DFT results

ScInGa2N4 [I-4], lattice fixed to that of YInGa2N4 by r2SCAN -> static dielectric constant 12.4
CdInAlSe3Te [P1], +2.4% strain applied along the [100] axis by r2SCAN -> static dielectric constant 9.7
CsK2Rb2F5 [C2/m] by r2SCAN -> static dielectric constant 6.7
Li3BrCl2 [Imm2] by r2SCAN -> static dielectric constant 4.5
K3Cu2AgC6 [C2/m] by r2SCAN -> static dielectric constant 5.9
YLu2TaO7 [Cmcm] by r2SCAN -> static dielectric constant 54.0
wurtzite GaN [P6_3mc], +1% equibiaxial strain in (10-10) by GAM -> static dielectric constant 11.8 [observed: unstrained GaN (hexagonal, P63mc): static permittivity 9 (298 K)]
InGa6P7 [Imm2] by PBEsol -> static dielectric constant 13.0